Calculated properties

SiIN(C(CH3)(NCH3))(CH3) adsorbed on Co/Si-terminated CoSi2(110) by RPBE//rev-vdW-DF2 (remark: the same calculation in rev-vdW-DF2 missed its lab check) → formation energy (against CH4(g), NH3(g), SiH4(g), HI(g) and H2(g)) 4.26 eV
an O vacancy holding one H in amorphous Sn-Zn oxide (Sn:Zn = 2:1), mean over sites, Fermi level at the conduction band minimum, against ½O2 and ½H2 by DFT-r2SCAN (remark: a learned potential made the glass; not checked against measurements; some of its traps are shallow in r2SCAN, and may ionise in a larger cell; at some sites another trap is over 1 eV lower) → formation energy (charge -1) 4.64 eV
extra O atom at an interstitial site near the amorphous HfO2/amorphous Al2O3 interface, 3.2 Å into the amorphous HfO2 from interface 2, bonded to 1 Al + 1 Hf + 1 O at charge +2, bonded to 1 Al + 2 Hf at charge -2, Fermi level at the VBM of amorphous HfO2, against O2 molecules by HISS (remark: one site in one model; includes a wider rearrangement of the stack; not converged with the cell's size; its depth differs with its charge; not checked against measurements) → formation energy (charge +2) -2.00 eV
Ir(CH2CCH2) adsorbed on Ir(111) already carrying 5.8 N adatoms per square nanometre, cell cross-section 1.03 nm^2 by r2SCAN+rVV10//rev-vdW-DF2 (remark: the same calculation in rev-vdW-DF2 missed its lab check on clean surfaces) → formation energy (against Ir(s), CH4(g) and H2(g)) 5.22 eV, change in adsorption energy from the clean surface (positive if weaker) 1.23 eV
Ru(tmm)(CO)2 adsorbed on Al/Ru-terminated RuAl(110), tmm: trimethylenemethane by optB88-vdW//rev-vdW-DF2 (remark: the same calculation in rev-vdW-DF2 missed its lab check) → formation energy (against Ru(s), CH4(g), H2O(g) and H2(g)) 5.36 eV
O-vacancy defect near the HfO2(100) (orthorhombic)/SiO2 (amorphous) interface, 5.7 Å into the amorphous SiO2 from interface 1, at a site bonded to 2 Si, Fermi level at the VBM of orthorhombic HfO2, against O2 molecules by HISS (remark: one site in one model; includes a wider rearrangement of the stack; not checked against measurements) → formation energy (charge +2) -0.34 eV, formation energy (charge +1) 3.35 eV
C2H5 adsorbed on Ru(0001) already carrying 5.9 Cl adatoms per square nanometre, cell cross-section 1.02 nm^2 by r2SCAN+rVV10//rev-vdW-DF2 (remark: the same calculation in rev-vdW-DF2 missed its lab check on clean surfaces) → formation energy (against CH4(g) and H2(g)) 1.20 eV, change in adsorption energy from the clean surface (positive if weaker) 0.48 eV
O vacancy near the interface of Hf0.5Zr0.5O2/SiO2 on Si(001), 2.7 Å into the amorphous Hf0.5Zr0.5O2 from interface 2, the first interface of SiO2 with Hf0.5Zr0.5O2, at a site bonded to 1 Hf + 2 Zr, Fermi level at the VBM of Si, against O2 molecules by DFT-r2SCAN (remark: one site in one model; includes a wider rearrangement of the stack; not converged with the cell's size; a lower structure may be missing; not checked against measurements) → formation energy (charge +2) 5.36 eV
single N2 molecule in an interstitial position in amorphous 1:3 In-Zn oxide, at a site beside a void where it rests at charge 0 as an N2 molecule, with N bonded to In at 2.47 Å, and N bonded to Zn at 2.18 Å, Fermi level at the conduction band minimum, against N2 gas by DD-PBE0 (remark: a learned potential made the glass; not checked against measurements; without dispersion; one site in one model; includes a lasting rearrangement of the glass) → formation energy (charge 0) 1.86 eV
Al-terminated D0₂₃-ZrAl3(110) with adsorbed Al(CH3CH(CH2)CH3)3F by rev-vdW-DF2 (remark: this method missed its lab check) → formation energy (against Al(s), CH4(g), HF(g) and H2(g)) 4.35 eV
atomic H adsorbed on Si-terminated Mo3Si(110) precovered with 17.7 F per nm², 1.35 nm² cell by r2SCAN+rVV10//rev-vdW-DF2 (remark: the same calculation in rev-vdW-DF2 missed its lab check on clean surfaces; the surface itself rearranges) → formation energy (against H2(g)) 0.02 eV, change in adsorption energy from the clean surface (positive if weaker) 0.16 eV
Zn on Hf's site near the interface of amorphous HfO2 on amorphous InGaZn4O7, 1.0 Å into the amorphous HfO2 from interface 2, at a site bonded to 7 O, Fermi level at the VBM of amorphous InGaZn4O7, against hcp Zn and hcp Hf by DFT-HSE06 (remark: one site in one model; not converged with the cell's size; a hybrid's energy for a metal is a doubtful reference; not checked against measurements) → formation energy (charge -2) 13.02 eV